DFT results

PBEsol gives Ge on Sb's site in AlSb (F-43m) (charge -1) a Ge self-force constant (same in all directions) of 9.5 eV/Å².

HSE06 predicts that germanium replacing carbon in 4H-silicon carbide (4H polytype, C(h) site, q = 0) has an on-site IFC of Ge (softest axis) of 27.4 eV/Å², a middle eigenvalue of the on-site force-constant matrix of Ge of 28.2 eV/Å² and an on-site spring constant k_max of germanium in the direction of greatest stiffness of 28.2 eV/Å².